- trigonal HfCl3 (space group P-31m, No. 162): rSCAN (remark: doubtful: it includes the strain energy of another functional's geometry) formation enthalpy -1.9 eV per atom; vs observed: HfCl3 (phase not stated): formation enthalpy -778 kJ/mol